ZnPtNiCa2 (space group Imm2) by DFT (r2SCAN) → imaginary part of the interband dielectric function at 0.5 eV 34, imaginary part of the interband dielectric function at 0.75 eV 30, imaginary part of the interband dielectric function at 1 eV 18, imaginary part of the interband dielectric function at 1.25 eV 19, imaginary part of the interband dielectric function at 1.5 eV 17, imaginary part of the interband dielectric function at 2 eV 12
AlZn4Hf5 (space group P4/mmm) by DFT (r2SCAN) → first-neighbor distance r(Hf–Zn) 2.82 Å, first-neighbor distance r(Hf–Al) 2.91 Å
In2MnMgBr6 (space group P-1) by r²SCAN+U+rVV10 → electron band mass 0.44 m0
ScYBr6 (space group C2) by r²SCAN+rVV10 shifted to the HSE06 gap → refractive index at 589 nm nearly normal to the ab plane 1.94, n (λ = 589 nm, E at 3° to a) 1.98, index of refraction for b-polarized light (589 nm) 1.98
ordered TiNiRhGa0.5Al0.5 (space group P-4m2) by DFT (r2SCAN) → V/N 13.3 A^3/atom
C18H18N4O8S2Zn (space group P-1) by r²SCAN+rVV10 → electron occupation of the 2p subshell per nitrogen atom 3.6, N 2p-band center vs. VBM (occupied states) -3.92 eV, electron occupation of the 1s subshell per hydrogen atom 0.5, H 1s-band center vs. VBM (occupied states) -6.41 eV, electron occupation of the 3d subshell per zinc atom 10, Zn 3d-band center vs. VBM (occupied states) -4.08 eV
Ir4RuFe3 (space group Pmma) by DFT (r2SCAN) → E_f -0.09 eV atom⁻¹
Pd5LaCa4 (space group P4/mmm) by DFT (r2SCAN) → average atomic basin volume of calcium from Bader analysis 13.7 Å³, average atomic basin volume of lanthanum from Bader analysis 21.3 Å³, average atomic basin volume of palladium from Bader analysis 29.2 Å³